Ca2Au6Ge3 (calcium gold germanide) (R-3c, No. 167) was studied in r²SCAN, where its phonon-limited resistivity at 300 K equals 84.5 μΩ cm. ZnTi3N2 (zinc titanium nitride) (P6_3/mmc, No. 194) was studied in isotropic Eliashberg theory in r2SCAN, where its superconducting temperature by isotropic Eliashberg theory in r2SCAN, with any correction for spin-orbit coupling equals 0.3 K. KSrN4 (potassium strontium nitride) (I4_1/amd, No. 141) was studied in r2SCAN+rVV10, where its spin polarisation of the current, negative for the minority spin equals 0.00 %, its root-mean-square Fermi velocity equals 2.36 10⁵ m/s, its lowest plasma frequency of any direction equals 1.71 eV, its resistivity times mean free path equals 37.5 10⁻¹⁶ Ω m², its resistivity times mean free path, along the best axis equals 32.6 10⁻¹⁶ Ω m² and its resistivity times mean free path, along the worst axis equals 40.6 10⁻¹⁶ Ω m². Within anisotropic Eliashberg theory in r2SCAN, InZr4N3 (P63/mmc) is found to have a superconducting temperature by anisotropic Eliashberg theory in r2SCAN, with any correction for spin-orbit coupling of 0.3 K. Within r2SCAN, with independent particles, Sc4BS3 (Cmmm, No. 65) is found to have a film's extinction coefficient k at 365 nm of 1.07 and a film's refractive index n at 365 nm of 2.33. Within r²SCAN, the (010) face of CaGdPd2As2 (calcium gadolinium palladium arsenide) (Pmn2_1, No. 31) is found to have a surface energy of 1.14 J/m². a (010)-oriented MgSiAsP surface (Cc, No. 9) was studied in r²SCAN, where its ionization energy equals 5.59 eV. Within r²SCAN, YScSe2 (yttrium scandium selenide) (R3m, No. 160) is found to have a width of the hyperbolic range of photon energy of 0.00 eV, a chroma C* of 35, a lightness L* of 66, a redness a* of 11, a yellowness b* of 34 and a least plasma energy over polarisations of 1.49 eV. Within r²SCAN, double perovskite Ba2YMoO6 is found to have a density of 6.23 g/cm³, an energy above competing phases of -19 meV/atom, a cohesive energy of 6.16 eV/atom and a states at Fermi level of 0.29 per eV per atom. As2S5 (Fdd2, No. 43) was studied in HSE06, where its calculated band gap equals 2.42 eV. As measured, As2S5 (amorphous) has an optical gap of 2.2 eV (optical absorption edge). Sc4AsSe3 (R-3m, No. 166) (spin-orbit: if heavy) was studied in r²SCAN, where its resistivity at 300 K of a square wire 8 nm wide in r2SCAN, with any correction for spin-orbit coupling equals 55.3 μΩ cm. Within r²SCAN, intermetallic Lu2CoAl3 (P6_3/mmc, No. 194) is found to have a density of 7.65 g/cm³, an energy above competing phases of -10 meV/atom, a cohesive energy of 4.53 eV/atom and a states at Fermi level of 0.42 per eV per atom.